DFT results

NiPt (R-3m, rhombohedral), +2.25% equibiaxial strain in (10-10) by EAM (force field) => lowest optical phonon at the zone centre (negative if imaginary) 96.58 cm⁻¹
Si$_7$C (Cm, monoclinic) by SevenNet-0 (machine-learned potential) => lowest optical phonon at the zone centre (negative if imaginary) 116.4 cm⁻¹
MnGaGe (P4/nmm, tetragonal), -3.6% equibiaxial strain in (100) by r2SCAN => lowest optical phonon at the zone centre (negative if imaginary) 87.81 cm⁻¹
FeCo$_4$Ge$_3$ (P4/mmm, tetragonal) by r2SCAN => lowest optical phonon at the zone centre (negative if imaginary) 60.51 cm⁻¹
ScAgF$_4$ (P4/mmm, tetragonal) by SevenNet-0 (machine-learned potential) => lowest optical phonon at the zone centre (negative if imaginary) 66.45 cm⁻¹
PdAu$_2$Zn$_2$ (R-3m, rhombohedral) by r2SCAN => lowest optical phonon at the zone centre (negative if imaginary) 92.03 cm⁻¹
ZrMoZn$_4$ (F-43m, cubic), +1% equibiaxial strain in (111) by HSE06 => lowest optical phonon at the zone centre (negative if imaginary) 90.76 cm⁻¹
RuN2 (Pnnm) by r2SCAN => lowest optical phonon at the zone centre (negative if imaginary) 187.5 cm⁻¹